Compound, Space group, System, Theory, Remark, Result
CuFe5N4, #115, -, DFT-r2SCAN, -, V/N 11 Å^3/atom
Cu6WO6F6, #148, -, DFT-HSE06, -, calculated band gap 3.6 eV
As9F, #143, -, r2SCAN+rVV10, -, crystal density 3.17 g cm⁻³; energy relative to the most stable decomposition products 85 meV atom⁻¹; cohesive energy per atom 3.06 eV per atom
Cd4Zn9Mn2Ge3S18, #156, -, DFT-HSE06, -, calculated band gap 1.6 eV
XeBr2 (xenon dibromide), #51, -, r2SCAN+rVV10, -, ΔHf -0.1 eV per atom
MnGeTe3, R-3, (0001) surface, DFT-r2SCAN, -, work function 5.1 eV
HfV2Co, Cm, -, DFT-r2SCAN, the magnetic order is undecided, maximum magnetic moment on an individual atom 1.74 μ_B; magnetisation μ0M 0.12 T; magnitude of the spin polarization at the Fermi level 1 %
TlCoF5, C2/c, -, r2SCAN+U, -, net spin moment 0.0 μB per atom
Ir2Au3, #164, -, DFT-r2SCAN, -, net spin moment 0.0 μB per atom
RbSb, #19, -, r2SCAN+rVV10, -, net spin moment 0.0 μB per atom
Sc2GaTiO6, #73, -, r2SCAN+U, -, calculated minimum direct band gap 1.30 eV
CrVO5, #85, -, r2SCAN+U, -, "maximum magnetic moment on an individual atom 0.55 μ_B; magnetisation μ0M 0.00 T; lowest energy among non-FM spin configurations, referenced to FM -31 meV per magnetic atom"
LiH (lithium hydride), #216, -, DFT-HSE06, -, calculated band gap 5.2 eV
Zr2Ge, Fddd, -, DFT-r2SCAN, -, V/N 20 Å^3/atom
Mn2FeAl8, #63, -, DFT-r2SCAN, -, crystal density 4.01 g cm⁻³; energy relative to the most stable decomposition products 46 meV atom⁻¹; cohesive energy per atom 3.81 eV per atom; density of states at the Fermi energy 0.31 per eV per atom
BiScO2, P-1, -, r2SCAN+rVV10, -, ΔHf -2.6 eV per atom
Ni2Pd3Ag, #123, -, DFT-r2SCAN, -, B0 168 GPa
SrGePN3, #152, -, DFT-r2SCAN, -, crystal density 3.87 g cm⁻³; cohesive energy per atom 4.67 eV per atom
Ga2B3, #12, -, DFT-r2SCAN, -, ΔHf 0.1 eV per atom
Ag3ZnO2, P-3m1, -, DFT-r2SCAN, the magnetic order is undecided, net spin moment 0.0 μB per atom
TaNbGe2As6, #12, -, r2SCAN+rVV10, -, crystal density 7.58 g cm⁻³; energy relative to the most stable decomposition products 101 meV atom⁻¹; cohesive energy per atom 4.44 eV per atom; density of states at the Fermi energy 0.18 per eV per atom
KTlGe2Te3, #198, -, r2SCAN+rVV10, -, V/N 33 Å^3/atom
Sn2(PO4)F, #14, -, r2SCAN+rVV10, -, crystal density 4.38 g cm⁻³; energy relative to the most stable decomposition products 14 meV atom⁻¹; cohesive energy per atom 4.94 eV per atom
Cu2Ga2O5, #36, -, DFT-r2SCAN, -, crystal density 6.63 g cm⁻³; energy relative to the most stable decomposition products 145 meV atom⁻¹; cohesive energy per atom 4.43 eV per atom